Calculated properties

Compound  Functional  Electron effective mass [m_e]
sulvanite-type copper niobium sulfide  LDA (VWN)  1.18